DFT results

HfSnO4 in Cmmm, (010) surface, 3.4 Å film; DFT (PBEsol); average nearest-neighbor distance: 2.039 Å; film thickness t from the outermost nuclear positions: 2.581 Å; closest atom–atom distance: 2.023 Å
(101)-oriented Ni2B surface in I4/mcm, 8.0 Å slab; DFT (PBEsol); average nearest-neighbor distance: 2.036 Å; film thickness t from the outermost nuclear positions: 6.744 Å; closest atom–atom distance: 1.992 Å
(11-20)-oriented ordered Ga0.5Al0.5As surface in R3m, 8.0 Å slab; DFT (r2SCAN); average nearest-neighbor distance: 2.432 Å; film thickness t from the outermost nuclear positions: 6.510 Å; closest atom–atom distance: 2.419 Å
(001)-oriented Ga2Al2SiO8 surface in C2/m, 7.5 Å slab; DFT (PBE); average nearest-neighbor distance: 1.814 Å; film thickness t from the outermost nuclear positions: 6.853 Å; closest atom–atom distance: 1.758 Å
Ta2NbN3 in P-62m, (10-10) surface, 13.3 Å film; DFT (PBE); average nearest-neighbor distance: 2.180 Å; film thickness t from the outermost nuclear positions: 11.63 Å; closest atom–atom distance: 2.045 Å
GaAl2PAs2 in I-4m2, (100) surface, 8.0 Å film; DFT (PBE); average nearest-neighbor distance: 2.411 Å; film thickness t from the outermost nuclear positions: 6.565 Å; closest atom–atom distance: 2.351 Å
Bi2O2Se in I4/mmm, (100) surface, 5.8 Å film; DFT (PBEsol); average nearest-neighbor distance: 2.390 Å; film thickness t from the outermost nuclear positions: 4.144 Å; closest atom–atom distance: 2.117 Å
(010)-oriented PtNiGeSi surface in Pmc2_1, 6.0 Å slab; DFT (PBE); average nearest-neighbor distance: 2.344 Å; film thickness t from the outermost nuclear positions: 4.663 Å; closest atom–atom distance: 2.305 Å
RuAl, thin film exposing the (110) face, ≈8 Å thick, Al → Si substitution at the outermost Al sites; DFT (PBE); average nearest-neighbor distance: 2.525 Å; thickness between the outermost atoms: 6.342 Å; distance from a substituent to the closest unsubstituted atom of the slab: 2.472 Å
(100)-oriented Hg2MgSTe2 surface in Imm2, 8.9 Å slab; DFT (PBEsol); average nearest-neighbor distance: 2.615 Å; film thickness t from the outermost nuclear positions: 7.266 Å; closest atom–atom distance: 2.387 Å
(010)-oriented TaNbW2O8 surface in Cmmm, 10.4 Å slab; DFT-LDA; average nearest-neighbor distance: 1.945 Å; film thickness t from the outermost nuclear positions: 10.01 Å; closest atom–atom distance: 1.857 Å
(110)-oriented CsCl-type LiPb surface, 12.4 Å slab; DFT (PBEsol); average nearest-neighbor distance: 3.028 Å; film thickness t from the outermost nuclear positions: 10.12 Å; closest atom–atom distance: 3.002 Å